Computed values

* BiCaMg2P (P3m1): WC lowest Γ-point phonon frequency excluding acoustic modes (imaginary reported as negative) 104.6 1/cm
* GaAlAsSb (R3m), +1% biaxial strain in the (10-10) plane: PET-MAD-S 1.6 (machine-learned potential) lowest Γ-point phonon frequency excluding acoustic modes (imaginary reported as negative) 60.83 1/cm
* ordered Sn0.25Ge0.75 (P-4m2), biaxially strained by -1% in the (100) plane: DFT-LDA lowest Γ-point phonon frequency excluding acoustic modes (imaginary reported as negative) 62.60 1/cm
* ordered InP0.5Sb0.5 (P3m1): DFT-LDA lowest Γ-point phonon frequency excluding acoustic modes (imaginary reported as negative) 36.33 1/cm
* sodium lanthanum titanium oxide (NaLaTi2O6) (Pmm2): MACE-MPA-0 (machine-learned potential) lowest Γ-point phonon frequency excluding acoustic modes (imaginary reported as negative) 28.29 1/cm
* Ni2ZnGe (Fm-3m): DFT (PBE) lowest Γ-point phonon frequency excluding acoustic modes (imaginary reported as negative) 134.8 1/cm
* ordered Ta1.5Nb1.5CB2 (P-3m1): MACE-MPA-0 (machine-learned potential) lowest Γ-point phonon frequency excluding acoustic modes (imaginary reported as negative) 87.80 1/cm
* BaClPSn (R3m): PET-OMat-S (machine-learned potential) lowest Γ-point phonon frequency excluding acoustic modes (imaginary reported as negative) 66.97 1/cm
* ordered GaSe0.5S0.5, atomically thin sheet: revPBE+D3(BJ) lowest Γ-point phonon frequency excluding acoustic modes (imaginary reported as negative) 56.05 1/cm
* ordered Sn0.25Si0.75S2 (Pmmm): MACE-MPA-0 (machine-learned potential) lowest Γ-point phonon frequency excluding acoustic modes (imaginary reported as negative) -264.7 1/cm
* BaCaNI (Pmm2): DFT (PBEsol) lowest Γ-point phonon frequency excluding acoustic modes (imaginary reported as negative) -28.44 1/cm
* ordered InP0.75As0.25 (Cm): DFT (PBEsol) lowest Γ-point phonon frequency excluding acoustic modes (imaginary reported as negative) 47.08 1/cm
* barium tin titanium oxide (Ba2SnTi3O9) (P4/mmm): DFT (PBEsol) lowest Γ-point phonon frequency excluding acoustic modes (imaginary reported as negative) -175.1 1/cm
* RuNi intermetallic (P4/mmm), strained +4.5% in shear between [001] and [100]: DFT (PBEsol) lowest Γ-point phonon frequency excluding acoustic modes (imaginary reported as negative) 166.7 1/cm
* BaSnTi2O6 (P4/mmm): DFT (PBEsol) lowest Γ-point phonon frequency excluding acoustic modes (imaginary reported as negative) -162.2 1/cm, direction-averaged optical dielectric constant 7.808, n_∞ (orientational average) 2.794
* Y2InGaO6 (P-6m2): MACE-MPA-0 (machine-learned potential) lowest Γ-point phonon frequency excluding acoustic modes (imaginary reported as negative) 42.32 1/cm